DFT results

1. GaInAu₆Sc₈ [C2/m, No. 12]: PET-OMAD-S (machine-learned potential) (remark: without LO-TO splitting) highest-frequency Γ mode without LO–TO splitting 239 cm^-1
2. NiCo₂Fe₃Mn₆ [Cm, No. 8], +0.5% isotropic strain within the (001) plane: HSE cell volume per atom 10.0 Å³ per atom